- Rb2CdF2I2 (I4/mmm), -0.5% biaxial strain in the (001) plane: SevenNet-0+D3(BJ) (machine-learned potential) ΔE vs. the undeformed cell 0.265 meV per atom, average in-plane stress (σ_xx + σ_yy)/2 (tensile > 0) -0.303 GPa
- trigonal TiP2O6F2 (P-3m1, no. 164), biaxially strained by +0.75% in the (0001) plane: optB88-vdW (remark: doubtful: it relaxed to a cell whose proportions differ from the given one's by over 8%) ΔE vs. the undeformed cell 0.999 meV per atom, average in-plane stress (σ_xx + σ_yy)/2 (tensile > 0) 1.752 GPa
- cubic ZrPtSn (F-43m, no. 216), uniaxial [001] strain of +1.5%: r²SCAN ΔE vs. the undeformed cell 2.369 meV per atom, uniaxial normal stress (compression negative) 2.333 GPa
- HfSiO4 (I41/amd), +3% biaxial strain in the (001) plane: GGA-PBEsol ΔE vs. the undeformed cell 21.99 meV per atom, average in-plane stress (σ_xx + σ_yy)/2 (tensile > 0) 10.16 GPa